Calculated properties

At the level of a collision-limit estimate on PBE0-D3(BJ), the gas-phase reaction NbCl5(NMe3) → NbCl5 + NMe3 (remark: not checked against measurements) shows a log10 of an upper bound on the high-pressure rate constant in s⁻¹ (200 °C) of 8.6, a log10 of an upper bound on the high-pressure rate constant in s⁻¹ (300 °C) of 10.2 and a log10 of an upper bound on the high-pressure rate constant in s⁻¹ (400 °C) of 11.3.